First-principles data

Crystal  System  Theory  Remark  Optical (vertical) defect level for charge +3 → +2, referenced to the valence band edge of In0.5Ga0.5As [eV]  E_rel (q: +3 → +2, after the vertical transition) [eV]  Configuration-coordinate difference ΔQ between the +3 and +2 charge states [amu^½ Å]
vacant Ga site near the interface of pseudomorphic In0.5Ga0.5As on InP(001)  8.1 Å into the In0.5Ga0.5As from interface 1, site bonded to 4 As  HSE06  one site in one model; a metastable level; the defect moves or rebonds away from this site; this method missed its lab check  0.70  0.55  12.0